DFT results

Compound  Space group  Method  Result
Rb4ZrTiSb4  I222  PET-OMat-S (machine-learned potential)  cell volume per atom 43.2 Å^3/atom
Co2PtAl3  P4/mmm  SevenNet-l3i5 (machine-learned potential)  lowest zone-center optical phonon frequency (negative if imaginary) 73.03 1/cm